DFT results

- luzonite-type In3GaAs4(100) surface (P-43m): r2SCAN+rVV10 surface energy 0.91 J/m2
- La2FeGaO6 (P21/c), (010) surface: r2SCAN+U surface energy 1.24 J/m2
- cubic TiTc2Sb(100) surface (Fm-3m): DFT (r2SCAN) surface energy 2.28 J/m2
- orthorhombic CuMgO2(010) surface (Cmme): r2SCAN+rVV10 (remark: may be polar) surface energy 1.37 J/m2
- LaGdAl4 (F-43m), (211) surface: DFT (r2SCAN) surface energy 1.27 J/m2
- orthorhombic NdMg2Ga4(015) surface (Immm): DFT (r2SCAN) surface energy 0.91 J/m2
- rhombohedral Nd3BiO6(0001) surface (R-3): DFT (r2SCAN) surface energy 0.81 J/m2
- cubic ZrNi4In(210) surface (F-43m): DFT (r2SCAN) surface energy 2.05 J/m2
- Ca3Pt2Bi3 (Cmcm), (170) surface: DFT (r2SCAN) (remark: perhaps lowered by a distortion) surface energy 0.57 J/m2
- monoclinic Ti2VO5(10-1) surface (C2/c): DFT (r2SCAN) surface energy 1.31 J/m2
- hexagonal ScTaN2(10-11) surface (P63/mmc): DFT (r2SCAN) surface energy 2.72 J/m2
- V5Ga2C3 (R-3m), (01-12) surface: DFT-PBEsol surface energy 2.24 J/m2
- AgAlTe2 (I-42d), (102) surface: r2SCAN+rVV10 surface energy 0.48 J/m2
- monoclinic Mn2Fe3Al4(13-2) surface (C2/m): DFT (r2SCAN) surface energy 1.76 J/m2
- cubic Nd4MgIr(111) surface (F-43m): DFT (r2SCAN) surface energy 0.95 J/m2
- orthorhombic HfCrSi(012) surface (Pnma): DFT (r2SCAN) surface energy 2.32 J/m2
- orthorhombic LiPd3Si2(010) surface (Imm2): DFT (r2SCAN) surface energy 1.24 J/m2
- double perovskite Ca2MgIrO6(11-3) surface: DFT (r2SCAN) surface energy 1.35 J/m2
- orthorhombic Y6Co2In(010) surface (Immm): DFT (r2SCAN) surface energy 1.19 J/m2
- W(N3)6 (P-3), (21-30) surface: r2SCAN+rVV10 (remark: perhaps lowered by a distortion) surface energy 0.12 J/m2
- trigonal Mg3TeSe2(01-12) surface (P-3m1): r2SCAN+rVV10 surface energy 0.44 J/m2
- tetragonal ScIn2Sn(212) surface (P4/mmm): DFT (r2SCAN) surface energy 0.58 J/m2
- monoclinic CuCd2InSe4(10-1) surface (Cm): r2SCAN+rVV10 surface energy 0.51 J/m2
- Mg3CdS4 (Cmmm), (100) surface: r2SCAN+rVV10 surface energy 0.61 J/m2
- orthorhombic Ba2GeO4(001) surface (Pna21): DFT (r2SCAN) surface energy 0.69 J/m2
- tetragonal Zr4PtGa(221) surface (P4/mcc): DFT (r2SCAN) surface energy 1.88 J/m2
- tetragonal BaNd2ZnO5(112) surface (I4/mcm): r2SCAN+rVV10 surface energy 1.33 J/m2
- tetragonal IrZn4(231) surface (I4/m): DFT-PBEsol surface energy 1.32 J/m2
- MgBeSn2P4 (I-4), (101) surface: r2SCAN+rVV10 surface energy 0.92 J/m2
- tetragonal Ta4GaB(111) surface (P4/nbm): DFT (r2SCAN) surface energy 2.84 J/m2
- rhombohedral KYTe2(10-11) surface (R-3m): DFT (r2SCAN) surface energy 0.44 J/m2
- tetragonal MgZnSnO4(001) surface (P4122): DFT (r2SCAN) surface energy 1.29 J/m2